DFT results

Formula; Symmetry; System; Theory; Remark; Specific surface energy [J/m2]
InNbO3; Fd-3m; (110) surface; r²SCAN; perhaps lowered by a distortion; 0.70
LiBa4CaSi8B4O28; Fmm2; (311) surface; PBEsol; perhaps lowered by a distortion; 0.92
ScHf4TaGe4; P4/m; (100) surface; PBEsol; -; 1.73
LiPb3; I4/mmm; (101) surface; r²SCAN; -; 0.37
BaTeS3; Pnma; (210) surface; r2SCAN+rVV10; -; 0.37
TiVO4; C2221; (101) surface; r2SCAN+U; -; 0.70
La2Zn2O5; C2/c; (111) surface; r²SCAN; -; 0.95
AgCdInS3; Cm; (112) surface; r2SCAN+rVV10; -; 0.58
Sc4Sn3; I-43d; (611) surface; PBEsol; -; 1.33
NdTh2N3; Fddd; (103) surface; r²SCAN; -; 1.07
CaPdAl; Pbcm; (100) surface; r²SCAN; -; 0.70
Dy2PtAl4Si2; I4/mmm; (101) surface; r²SCAN; -; 1.28
ZnC4H2O4·2H2O; Cc; (131) surface; r2SCAN+rVV10; may be polar; 0.47
IrCdIn; Pmmm; (110) surface; r²SCAN; -; 1.21
ZrPd2Zn; Pmmn; (021) surface; r²SCAN; -; 1.70
Na2MgBr2Cl2; Cmmm; (110) surface; r2SCAN+rVV10; -; 0.31